r²SCAN+rVV10 gives zinc blende Zn0.67Mg0.33O with Ca on 8.33% of the cation sites (stress-free, one quasi-random Zn28Mg16Ca4O48 cell) an average volume per cation of 24.18 Å³.